Simulation summary

With r2SCAN meta-GGA, we obtain for Li2CuTaO4 in P2/c a ΔHf of -2.24 eV per atom.
Calculations on SrPb₃Bi₄ in Pm-3m, cubic with r2SCAN meta-GGA yield a ΔHf of -0.08 eV per atom.
Calculations on LiCdGaF6 in P312 with r2SCAN meta-GGA yield a ΔHf of -2.85 eV per atom.
Calculations on PtIn in P6/mmm, hexagonal with r2SCAN+rVV10 yield a ΔHf of -0.58 eV per atom.
Calculations on CeRhPt₄Si in P4/mmm, tetragonal with GGA-PBEsol yield a ΔHf of -0.85 eV per atom.
With r2SCAN+rVV10, we obtain for RbNbBr₆ in I-4, tetragonal a ΔHf of -1.27 eV per atom.
With r2SCAN meta-GGA, we obtain for Li₂GeO₃ (lithium metagermanate) in C2/c, monoclinic a ΔHf of -2.13 eV per atom.
With r2SCAN meta-GGA, we obtain for CsLa₂CuSe₄ in Cmcm, orthorhombic a ΔHf of -1.84 eV per atom.
With r2SCAN meta-GGA, we obtain for LiZrCoH₅ in Imm2, orthorhombic a ΔHf of -0.35 eV per atom.
With GGA-PBEsol, we obtain for K₂Au₃TlSb₂ in R3m, rhombohedral a ΔHf of -0.28 eV per atom.
Calculations on LaCoC₂ in Amm2, orthorhombic with r2SCAN meta-GGA yield a ΔHf of -0.28 eV per atom.
Calculations on Nb₃ReOs₂ in P-3m1, trigonal with r2SCAN meta-GGA yield a ΔHf of -0.25 eV per atom.
Calculations on Zr₂Pb₂AsS₂ in R-3m, rhombohedral with r2SCAN+rVV10 yield a ΔHf of -1.10 eV per atom.
With r2SCAN meta-GGA, we obtain for Ca4GeSeS4 in I4 a ΔHf of -1.96 eV per atom.
Calculations on WB2O6 in Cm with r2SCAN+rVV10 yield a ΔHf of -2.40 eV per atom.
Calculations on ordered PtIn₁.₅Al₀.₅ in I-42d, tetragonal with GGA-PBEsol yield a ΔHf of -0.15 eV per atom.